Simulation summary

At the DFT-r2SCAN level, orthorhombic intermetallic Ti2TaTl [Cmcm] shows a bulk elastic modulus of 132 GPa.
According to r2SCAN+rVV10, PbSbO2Cl [Cmcm] has an electron band mass of 0.33 m_0.
At the a search for surface states (r2SCAN) level, monoclinic gallium aluminum antimonide (GaAl2Sb3) [Cc] (remark: may differ on a face or cut of like energy) shows a computed band gap of the surface at the semilocal level of 0.85 eV.
According to G₀W₀@r2SCAN, Cd3ZnTe4 [I-42m] has a computed fundamental band gap from G₀W₀ of 2.02 eV.
According to DFT-r2SCAN, monoclinic bismuth scandium selenide (BiScSe3) [P21/m] has a bulk elastic modulus of 29 GPa.
At the DFT-HSE06 level, RuIn3 [P42/mnm] shows a computed energy band gap of 0.5 eV.
At the DD-r2SCANH with spin-orbit coupling level, tetragonal magnesium cadmium oxide (MgCd4O5) [I4/m] shows a DD-r²SCANH Eg(min. direct) − Eg(fundamental) of 1.24 eV.
At the DFT-HSE06 level, orthorhombic yttrium molybdenum oxide (Y2Mo3O12) [Pba2] shows a computed minimum direct energy gap of 5.04 eV and a computed fundamental gap including spin–orbit effects of 5.03 eV. In the lab, Y2Mo3O12 (phase not stated) shows an optical gap of 4.1 eV (undoped, sol-gel sample, absorbs water, optical absorption).